DFT results

HSE06 predicts that CaMgPH (space group #129) has a volume of 17.5 Å³/atom.

r²SCAN predicts that FeCo4Ir7 (space group P2/m) has a volume of 13.0 Å³/atom.

PET-OMat-S (machine-learned potential) gives Fe4Pd5 (space group #139) a volume of 14.0 Å³/atom.

EAM (force field) predicts that CoAl6 (space group #69) has a volume of 15.8 Å³/atom.

MACE-MPA-0 (machine-learned potential) gives HfZrO3 (space group C2/m) a volume of 13.4 Å³/atom.

r²SCAN gives Rb3NaAu2BiSb (space group #6) a volume of 35.8 Å³/atom.

PBEsol predicts that Mg2Cd3S3Se2 (space group #160) has a volume of 25.2 Å³/atom.

PET-OMat-S (machine-learned potential) gives YZr5N6 (space group C2/m) a volume of 12.5 Å³/atom.

PBEsol gives Y2Pd2Si (space group C2/m) a volume of 19.6 Å³/atom.

PBEsol gives Cs3RbPt2Bi4 (space group #38) a volume of 38.7 Å³/atom.

r²SCAN gives Au4InSn2Sb (space group #25) a volume of 22.0 Å³/atom.

r2SCAN+D3(BJ) gives Hf2Se3Te (space group #6) a volume of 26.9 Å³/atom.

r2SCAN+D3(BJ) predicts that Cd2HgO3 (space group #9) has a volume of 13.9 Å³/atom.

r²SCAN gives FrCsTeCl6 (space group #216) a volume of 33.2 Å³/atom.

r²SCAN predicts that Ca2Ag4SnGe3 (space group Amm2) has a volume of 21.4 Å³/atom.

SevenNet-0 (machine-learned potential) predicts that Si6CSn3Ge2 (space group #5) has a volume of 21.7 Å³/atom.